DFT results

r2SCAN+D3(BJ) run on bromine (C2/m) finished: shortest bond length from Br to its first coordination sphere = 2.319 Å, maximum first-shell bond length around bromine = 2.319 Å